With r2SCAN, we obtain for Y<sub>3</sub>PbVO<sub>8</sub> (Cmcm) a magnetic moment of 0.00 Bohr magnetons per atom. With PBE, we obtain for Li<sub>2</sub>TaNbO<sub>6</sub> (R3) a cell volume per atom of 10.8 Å3/atom. Calculations on Cu (+1.6% biaxial strain in the (001) plane) with PBE (remark: doubtful) yield an average in-plane normal stress (+ tensile, − compressive) of 1.173 GPa. Calculations on ordered In<sub>0.5</sub>Ga<sub>0.5</sub>P (Pmn2<sub>1</sub>) (-2.25% biaxial strain in the (001) plane, other dimensions held) with PBEsol yield a calculated smallest direct gap of 0.950 eV. Experiment gives unstrained In0.5Ga0.5P (alloy, F-43m) a band gap of 1.9 eV (298 K, direct, random alloy (disordered Ga/In)).